Simulation summary

formula	case	method	lowest Γ-point phonon frequency excluding acoustic modes (imaginary reported as negative) [cm⁻¹]
chalcopyrite GaCuSe2	-0.8% biaxial strain in the (001) plane	PET-OMAD-S (machine-learned potential)	58.36
Si-XII	+1% biaxial strain in the (0001) plane	DFT-PBE	133.9